Crystal	Space group	Theory	E_f [eV per atom]
Sr2MnGaS5	P1, No. 1	r2SCAN	-1.56
CaNiRhSi2	I-4m2, No. 119	r2SCAN	-0.81
RbBaFe2Br8	P-1, No. 2	r²SCAN+U+rVV10	-1.33
SrRhZn4	Pmma, No. 51	r2SCAN	-0.31
La2PtCuGe2	P-6m2	r2SCAN	-0.96
BaGaGe	P-6m2, No. 187	r2SCAN	-0.64
LiBiO3	Pccn	r2SCAN	-1.34
Y5Pd2In	I4/mcm, No. 140	r2SCAN	-0.65